DFT results

1. Sr2Sc4S5O3 in Amm2: rMS-RPBEl (remark: doubtful: it includes the strain energy of another functional's geometry) enthalpy of mixing ΔH_mix from the Cmcm end members SrSc2O4 and SrSc2S4 121.9 meV atom⁻¹
2. Sc2SrS3O in Cmc2_1: rMS-RPBEl (remark: doubtful: it includes the strain energy of another functional's geometry) enthalpy of mixing ΔH_mix from the Cmcm end members SrSc2O4 and SrSc2S4 72.06 meV atom⁻¹